Pd2As2O7 in C2/c, #15; r²SCAN; electron effective mass: 1.60 electron masses
BaFeAl3 in Pm-3m, #221; r²SCAN (remark: With all its spins parallel, the crystal lies 43 meV per spin above this order in r2SCAN, which is far less than in the model. So its spins don't follow the model, and none of these values can be relied on); mean spins with what they induce (Fe): 1.18 μB